First-principles data

## beta-GaSe in P63/mmc, hexagonal, +1.6% isotropic strain within the (0001) plane
PBE+D3(BJ) results
relative change in the (0001) interplanar spacing: -0.918 %

## ScInGaAlO6 in R3, -3% biaxial strain in the (0001) plane
DFT (PBE) results
relative change in the (0001) interplanar spacing: 2.393 %

## ordered NiGe0.25Si0.75 in R3, rhombohedral, +3% isotropic strain within the (0001) plane
DFT (PBEsol) results
relative change in the (0001) interplanar spacing: -3.309 %

## V3Ga3N8 in P-6, hexagonal, +1% isotropic strain within the (0001) plane
DFT (PBEsol) results
relative change in the (0001) interplanar spacing: -0.694 %

## InAlPBi in R3m, rhombohedral, -4.5% isotropic strain within the (0001) plane
DFT (PBEsol) results
relative change in the (0001) interplanar spacing: 2.922 %

## TaVSe4 in P-6m2, hexagonal, +0.8% isotropic strain within the (0001) plane
PBE+D3(BJ) results
relative change in the (0001) interplanar spacing: -0.389 %

## nitratine (NaNO3) in R-3c, -0.75% biaxial strain in the (0001) plane
DFT (PBEsol) results
relative change in the (0001) interplanar spacing: 0.911 %

## ZnS in P63mc, hexagonal, -2% isotropic strain within the (0001) plane
DFT (PBEsol) results
relative change in the (0001) interplanar spacing: 1.332 %

## ordered PtSb0.5As0.5 in P-6m2, hexagonal, +1% isotropic strain within the (0001) plane
DFT (PBEsol) results
relative change in the (0001) interplanar spacing: -0.728 %

## ordered Mg0.5Zn0.5O in P3m1, trigonal, +2% isotropic strain within the (0001) plane
DFT (PBE) results
relative change in the (0001) interplanar spacing: -2.202 %

## ZnPbI4 in P3m1, trigonal, +2.4% isotropic strain within the (0001) plane
PBE+D3(BJ) results
relative change in the (0001) interplanar spacing: -1.706 %

## Cd5S2SeTe2 in R3m, -1% biaxial strain in the (0001) plane
DFT (PBEsol) results
relative change in the (0001) interplanar spacing: 0.928 %

## CoIrMn2Ge2 in P-6m2, hexagonal, +2% isotropic strain within the (0001) plane
DFT (PBEsol) results
relative change in the (0001) interplanar spacing: -0.988 %

## Sn2NbS3Se3 in P3m1, trigonal, -4.5% isotropic strain within the (0001) plane
PBE+D3(BJ) results
relative change in the (0001) interplanar spacing: 3.116 %

## HfMo3N4 in P-3m1, -1.5% biaxial strain in the (0001) plane
DFT (r2SCAN) results
relative change in the (0001) interplanar spacing: 0.900 %

## layered NbLiO2, +0.5% isotropic strain within the (0001) plane
DFT (PBE) results
relative change in the (0001) interplanar spacing: -0.163 %

## Zn3S2Se in P3m1, trigonal, -3% isotropic strain within the (0001) plane
DFT (PBEsol) results
relative change in the (0001) interplanar spacing: 2.001 %

## O3-NiLiO2, +1.6% isotropic strain within the (0001) plane
DFT (PBEsol) results
relative change in the (0001) interplanar spacing: -1.123 %

## Ag3Ni2Sr in P6/mmm, hexagonal, -0.5% isotropic strain within the (0001) plane
DFT (PBEsol) results
relative change in the (0001) interplanar spacing: 0.381 %

## ordered In0.2Ga0.8N in R3m, rhombohedral, -1.5% isotropic strain within the (0001) plane
DFT-LDA results
relative change in the (0001) interplanar spacing: 0.750 %

## ordered Hf0.8Zr0.2Se2 in P-3m1, trigonal, -0.8% isotropic strain within the (0001) plane
r2SCAN+D3(BJ) results
relative change in the (0001) interplanar spacing: 0.353 %

## V2STe2 in P3m1, trigonal, -3.6% isotropic strain within the (0001) plane
DFT (PBE) results
relative change in the (0001) interplanar spacing: 0.949 %

## ordered Ta0.25Nb0.75N in P-6m2, hexagonal, +0.75% isotropic strain within the (0001) plane
DFT (PBE) results
relative change in the (0001) interplanar spacing: -0.253 %

## Co4Al3Si in R3, -0.8% biaxial strain in the (0001) plane
DFT (PBE) results
relative change in the (0001) interplanar spacing: 0.531 %